DFT results

## Cs3Ta(O2)4 (I-42m)
r2SCAN results
rigidity modulus: 12.2 GPa
modulus of elasticity: 32.4 GPa
Poisson ratio: 0.32
density: 5.13 g/cc
bulk modulus (K): 29.8 GPa
universal elastic anisotropy (AU): 0.93